Computed values

vdW-DF-cx predicts that 3R-WS2 (remark: doubtful: it includes the strain energy of another functional's geometry) has a formation energy from the elements of -1.1 eV per atom. As measured, WS2 (C7, P63/mmc) has a formation enthalpy of -259.4 kJ/mol (298.15 K).